| Crystal | System | Theory | Remark | Result |
|---|---|---|---|---|
| gaseous SnH2Ph | name: dihydrido(phenyl)tin | PBE0-D3(BJ)//ωB97X-D3(BJ) | not checked against measurements | vertical ionization energy 7.44 eV; adiabatic ionization energy 6.72 eV; vertical electron affinity 1.34 eV; adiabatic electron affinity 1.93 eV; anion vertical detachment energy 2.41 eV |
| gaseous PtOCl | name: chlorooxoplatinum | PBE0-D3(BJ)//ωB97X-D3(BJ) | not checked against measurements; a ground state's spin is unsure | vertical ionization energy 10.46 eV; adiabatic ionization energy 10.44 eV; vertical electron affinity 2.96 eV; adiabatic electron affinity 3.48 eV |